Calculated properties

r²SCAN+rVV10 gives Al substituting for Pb (6-fold site) in PbS (space group P21/m) (1 in 16) a computed widest DOS gap near the Fermi level E_F of 1.006 eV and a computed E_gap (HOMO-LUMO) of 0.000 eV. Measurements on undoped PbS (cubic, Fm-3m) find a band gap of 0.41 eV (298 K).

PBE0 predicts that Hg_Cd^{×} (site 3 of 4) in Cd4Hg3ZnS8 (space group #6) (32-atom cell) has a computed widest DOS gap near the Fermi level E_F of 1.921 eV and a computed E_gap (HOMO-LUMO) of 1.921 eV.